Simulation summary

Task: estimate the AM05 result for Mg2GaAl2 in P2/m, monoclinic.
Answer: calculated E_gap 0.00 eV

Q: What does HSE06 give for TaW5Nb in Fmm2?
A: The ΔE_f is -0.05 eV/atom.

Task: estimate the r2SCAN result for Ta3W in Immm, orthorhombic.
Answer: d_max from W to its first coordination shell 2.829 Å

Task: estimate the r2SCAN+D4 result for C6H4N2O4 in P21/c, monoclinic (at 1.5 GPa).
Answer: calculated E_gap 2.54 eV

Q: What does HISS+SOC give for Hf3Ti3CoSeS in P-6, hexagonal (ε_biax = +1.6% in the (0001) plane, all other strains zero)?
A: The calculated E_gap is 0.00 eV.

Q: What does HSE06 give for Ta2GaC in R-3m?
A: The bulk modulus B_0 is 190 GPa.

Q: What does MACE-MPA-0 (machine-learned potential) give for TaPt4Se10 in C2/m, monoclinic (remark: doubtful: it includes the strain energy of another functional's geometry)?
A: The ΔE_f is -0.44 eV/atom.

Task: estimate the SevenNet-l3i5 (machine-learned potential) result for Fe7Ni in Fm-3m, cubic (remark: not the ground state).
Answer: average volume per atom 11.6 Å^3/atom

Q: What does HSE06 give for CuAgGa2Se4 in Aem2, orthorhombic (remark: doubtful)?
A: The calculated E_gap is 0.38 eV.

Q: What does PBEsol give for BeTiIrGa in F-43m?
A: The ΔE_f is -0.53 eV/atom.

Task: estimate the r2SCAN result for ScTaO4 in P21.
Answer: calculated E_gap 3.63 eV

Q: What does N12 give for ZrNb5Ir2 in P-4m2, tetragonal?
A: The average volume per atom is 17.2 Å^3/atom.